DFT (r2SCAN) run on TlPaGeO5 (space group C2/c, no. 15) (remark: has imaginary modes) finished: largest imaginary phonon frequency = -18 cm^-1, upper limit of the phonon spectrum = 847 cm^-1
r2SCAN+rVV10 run on AlAsS3 (space group C2/m, no. 12) (remark: has imaginary modes) finished: largest imaginary phonon frequency = -23 cm^-1, upper limit of the phonon spectrum = 473 cm^-1, frequency of the highest longitudinal optical (LO) mode at the Γ point = 473 cm^-1
DFT (r2SCAN) run on Ba2BiScTi2O9 (space group Cmmm, no. 65) (remark: has imaginary modes) finished: largest imaginary phonon frequency = -208 cm^-1, upper limit of the phonon spectrum = 807 cm^-1
DFT (r2SCAN) run on delafossite-type CuNbN2 (remark: has imaginary modes) finished: largest imaginary phonon frequency = -136 cm^-1, upper limit of the phonon spectrum = 784 cm^-1
r2SCAN+rVV10 run on PtC4N2H16Cl6 (space group Immm, no. 71) (remark: has imaginary modes) finished: largest imaginary phonon frequency = -63 cm^-1, upper limit of the phonon spectrum = 3380 cm^-1, frequency of the highest longitudinal optical (LO) mode at the Γ point = 3380 cm^-1
r2SCAN+U run on ZrVO4 (space group I41/a, no. 88) (remark: has imaginary modes) finished: largest imaginary phonon frequency = -73 cm^-1, upper limit of the phonon spectrum = 834 cm^-1, frequency of the highest longitudinal optical (LO) mode at the Γ point = 806 cm^-1
r2SCAN+rVV10 run on FeOTe (space group Pmma, no. 51) (remark: has imaginary modes) finished: largest imaginary phonon frequency = -132 cm^-1, upper limit of the phonon spectrum = 550 cm^-1
r2SCAN+rVV10 run on CuMoTeO6 (space group P-421m, no. 113) (remark: has imaginary modes) finished: largest imaginary phonon frequency = -95 cm^-1, upper limit of the phonon spectrum = 977 cm^-1, frequency of the highest longitudinal optical (LO) mode at the Γ point = 975 cm^-1
r2SCAN+U+rVV10 run on MnZrF6 (manganese hexafluorozirconate) (space group C2/m, no. 12) (remark: has imaginary modes) finished: largest imaginary phonon frequency = -23 cm^-1, upper limit of the phonon spectrum = 669 cm^-1, frequency of the highest longitudinal optical (LO) mode at the Γ point = 669 cm^-1
r2SCAN+rVV10 run on Ga2SnSe4 (space group Cccm) (remark: has imaginary modes) finished: largest imaginary phonon frequency = -49 cm^-1, upper limit of the phonon spectrum = 290 cm^-1
r2SCAN+rVV10 run on Ba3U2VS9 (space group P-3m1) (remark: has imaginary modes) finished: largest imaginary phonon frequency = -83 cm^-1, upper limit of the phonon spectrum = 430 cm^-1, frequency of the highest longitudinal optical (LO) mode at the Γ point = 430 cm^-1
DFT (r2SCAN) run on CaV2O6 (calcium metavanadate) (space group P-31m, no. 162) (remark: has imaginary modes) finished: largest imaginary phonon frequency = -318 cm^-1, upper limit of the phonon spectrum = 753 cm^-1, frequency of the highest longitudinal optical (LO) mode at the Γ point = 750 cm^-1
r2SCAN+rVV10 run on RbPbPS4 (space group Pnma, no. 62) (remark: has imaginary modes) finished: largest imaginary phonon frequency = -34 cm^-1, upper limit of the phonon spectrum = 586 cm^-1, frequency of the highest longitudinal optical (LO) mode at the Γ point = 585 cm^-1
DFT (r2SCAN) run on LaAg2CuF8 (space group P-1) (remark: has imaginary modes) finished: largest imaginary phonon frequency = -34 cm^-1
DFT (r2SCAN) run on Ba3CuTa2O9 (space group C2/m, no. 12) (remark: has imaginary modes) finished: largest imaginary phonon frequency = -26 cm^-1, upper limit of the phonon spectrum = 823 cm^-1, frequency of the highest longitudinal optical (LO) mode at the Γ point = 816 cm^-1
DFT (r2SCAN) run on K2Al2O3F2 (space group C2/m) (remark: has imaginary modes) finished: largest imaginary phonon frequency = -32 cm^-1, upper limit of the phonon spectrum = 1022 cm^-1, frequency of the highest longitudinal optical (LO) mode at the Γ point = 1022 cm^-1